r2SCAN on HSE06 geometries gives As on O's site in monoclinic ZrO2 (P21/c) (charge 0, spin 1/2, on the O site with 3 Zr at a mean 2.09 Å, about C1 symmetry, nucleus: Zr with 6 O at 2.07 to 2.29 Å and 1 As at 2.53 Å, 2.53 Å from the atom with the most spin) (remark: this charge is never the stable one) a CQ(⁹¹Zr) of 33.8 MHz and a Voronoi spin population of the atom of 0.077 electrons.